amorphous InGaZnO_x (In/Ga/Zn molar ratio 3/1/1), Ga atom (bonded to 4 O; 3.72 Å from the defect) at an O vacancy holding one H (charge +1; as H on metal; the missing O was bonded to 2 In and 2 Zn; nearest metals Zn at 1.8 Å, In at 2.2 Å, Zn at 2.6 Å, In at 3.1 Å and Ga at 3.1 Å); r2SCAN (remark: not checked against measurements; a learned potential made the glass; without the cell's charged background, about 0.2 eV higher per unit of positive charge; with the core hole its sign may differ); initial-state Ga 1s binding-energy shift (relative to its element's mean in the defect-free film): 0.14 eV; initial-state Ga 1s binding-energy shift (relative to the same atom without the defect): 0.05 eV
InGaZnO$_4$ in the amorphous phase, Ga atom (bonded to 4 O; 3.99 Å from the defect) at interstitial H (charge -1; as H on metal; nearest metals Ga at 1.8 Å, In at 2.0 Å, Zn at 2.3 Å, Ga at 2.9 Å and In at 3.2 Å); r2SCAN (remark: not checked against measurements; a learned potential made the glass; usually not the lowest form at this charge; includes a lasting rearrangement of the glass; without the cell's charged background, about 0.2 eV higher per unit of positive charge; with the core hole its sign may differ); initial-state Ga 1s binding-energy shift (relative to its element's mean in the defect-free film): -0.29 eV; initial-state Ga 1s binding-energy shift (relative to the same atom without the defect): -0.11 eV
amorphous InGaZnO_x (In/Ga/Zn molar ratio 1/3/2), Ga atom (with a share of the trapped electrons; neighbours O at 1.83, 1.90 and 1.99 Å; nearest metal In at 2.57 Å; 2.92 Å from the defect) at interstitial H (charge -1; as a hydroxyl; nearest metals Zn at 2.4 Å, Zn at 2.5 Å, Zn at 2.8 Å, In at 2.9 Å and Ga at 2.9 Å); r2SCAN (remark: not checked against measurements; a learned potential made the glass; metals trap two of the electrons, and in HSE06 such forms are almost never as stable as charge +1; without the cell's charged background, about 0.2 eV higher per unit of positive charge; with the core hole its sign may differ); initial-state Ga 1s binding-energy shift (relative to its element's mean in the defect-free film): -0.03 eV; initial-state Ga 1s binding-energy shift (relative to the same atom without the defect): -0.12 eV
amorphous In-Ga-Zn oxide (In:Ga:Zn = 10:1:1), Ga atom (neighbours O at 1.89, 1.91, 1.95, 1.95 and 1.99 Å; nearest metal In at 2.98 Å), defect-free, quenched sample 2; r2SCAN (remark: not checked against measurements; a learned potential made the glass); initial-state Ga 1s binding-energy shift (relative to its element's mean in the defect-free film): 0.02 eV
amorphous InGaZnO_x (In/Ga/Zn molar ratio 1/1/2), Ga atom (bonded to 4 O; 2.92 Å from the defect) at interstitial H (charge +1; as a hydroxyl; nearest metals Zn at 2.5 Å, Zn at 2.6 Å, In at 2.7 Å, In at 2.8 Å and Ga at 2.9 Å); r2SCAN (remark: not checked against measurements; a learned potential made the glass; includes a lasting rearrangement of the glass; without the cell's charged background, about 0.2 eV higher per unit of positive charge; with the core hole its sign may differ); initial-state Ga 1s binding-energy shift (relative to its element's mean in the defect-free film): -0.28 eV; initial-state Ga 1s binding-energy shift (relative to the same atom without the defect): 0.08 eV
Ga$_2$O$_3$ in the amorphous phase, Ga atom (bonded to 5 O; 2.43 Å from the defect) at interstitial H (charge +1; as a hydroxyl; nearest metals Ga at 2.3 Å, Ga at 2.4 Å, Ga at 2.5 Å, Ga at 2.7 Å and Ga at 3.1 Å); r2SCAN (remark: not checked against measurements; a learned potential made the glass; without the cell's charged background, about 0.2 eV higher per unit of positive charge; with the core hole its sign may differ); initial-state Ga 1s binding-energy shift (relative to its element's mean in the defect-free film): 0.08 eV; initial-state Ga 1s binding-energy shift (relative to the same atom without the defect): 0.28 eV
amorphous indium gallium oxide with an atomic In:Ga ratio of 1:1, Ga atom (bonded to 4 O; 2.29 Å from the defect) at an O vacancy (charge +2; the missing O was bonded to 1 In and 2 Ga; nearest metals In at 2.1 Å, Ga at 2.2 Å, Ga at 2.3 Å, Ga at 2.7 Å and Ga at 3.2 Å); r2SCAN (remark: not checked against measurements; a learned potential made the glass; includes a lasting rearrangement of the glass; without the cell's charged background, about 0.2 eV higher per unit of positive charge; with the core hole its sign may differ); initial-state Ga 1s binding-energy shift (relative to its element's mean in the defect-free film): 0.34 eV; initial-state Ga 1s binding-energy shift (relative to the same atom without the defect): -0.02 eV
amorphous gallium zinc oxide with an atomic Ga:Zn ratio of 5:1, Ga atom (bonded to 5 O; 2.80 Å from the defect) at interstitial H (charge -1; as a hydroxyl; nearest metals Ga at 2.4 Å, Ga at 2.6 Å, Ga at 2.6 Å, Ga at 2.8 Å and Zn at 2.8 Å); r2SCAN (remark: not checked against measurements; a learned potential made the glass; it may ionize in a larger cell; metals trap two of the electrons, and in HSE06 such forms are almost never as stable as charge +1; includes a lasting rearrangement of the glass; without the cell's charged background, about 0.2 eV higher per unit of positive charge; with the core hole its sign may differ); initial-state Ga 1s binding-energy shift (relative to its element's mean in the defect-free film): -0.31 eV; initial-state Ga 1s binding-energy shift (relative to the same atom without the defect): -0.38 eV
amorphous InGaZnO_x (In/Ga/Zn molar ratio 2/1/1), Ga atom (bonded to 5 O; 2.77 Å from the defect) at an O vacancy holding two H (charge 0; as two H on metals; the missing O was bonded to 2 Ga and 1 Zn; nearest metals Ga at 1.9 Å, Zn at 1.9 Å, Ga at 2.2 Å, Ga at 2.8 Å and In at 3.6 Å); r2SCAN (remark: not checked against measurements; a learned potential made the glass; includes a lasting rearrangement of the glass; with the core hole its sign may differ); initial-state Ga 1s binding-energy shift (relative to its element's mean in the defect-free film): 0.07 eV; initial-state Ga 1s binding-energy shift (relative to the same atom without the defect): -0.07 eV
amorphous In-Ga-Zn oxide (In:Ga:Zn = 5:1:6), Ga atom (bonded to 4 O; 2.57 Å from the defect) at interstitial H (charge +1; as a hydroxyl; nearest metals Zn at 2.5 Å, In at 2.5 Å, Ga at 2.6 Å, Zn at 2.7 Å and Zn at 3.0 Å); r2SCAN (remark: not checked against measurements; a learned potential made the glass; includes a lasting rearrangement of the glass; without the cell's charged background, about 0.2 eV higher per unit of positive charge; with the core hole its sign may differ); initial-state Ga 1s binding-energy shift (relative to its element's mean in the defect-free film): -0.03 eV; initial-state Ga 1s binding-energy shift (relative to the same atom without the defect): -0.07 eV
amorphous InGaZnO_x (In/Ga/Zn molar ratio 4/2/3), Ga atom (bonded to 5 O; 3.55 Å from the defect) at an O vacancy (charge +2; the missing O was bonded to 2 In and 2 Ga; nearest metals Ga at 2.3 Å, In at 2.3 Å, Ga at 2.6 Å, In at 2.6 Å and In at 3.4 Å); r2SCAN (remark: not checked against measurements; a learned potential made the glass; without the cell's charged background, about 0.2 eV higher per unit of positive charge; with the core hole its sign may differ); initial-state Ga 1s binding-energy shift (relative to its element's mean in the defect-free film): -0.31 eV; initial-state Ga 1s binding-energy shift (relative to the same atom without the defect): 0.04 eV
amorphous In-Ga-Zn oxide (In:Ga:Zn = 1:1:4), Ga atom (bonded to 4 O; 3.28 Å from the defect) at interstitial H (charge -1; as H on metal; nearest metals Ga at 1.5 Å, In at 2.3 Å, Zn at 2.5 Å, Zn at 2.5 Å and Zn at 3.1 Å); r2SCAN (remark: not checked against measurements; a learned potential made the glass; usually not the lowest form at this charge; includes a lasting rearrangement of the glass; without the cell's charged background, about 0.2 eV higher per unit of positive charge; with the core hole its sign may differ); initial-state Ga 1s binding-energy shift (relative to its element's mean in the defect-free film): -0.03 eV; initial-state Ga 1s binding-energy shift (relative to the same atom without the defect): 0.17 eV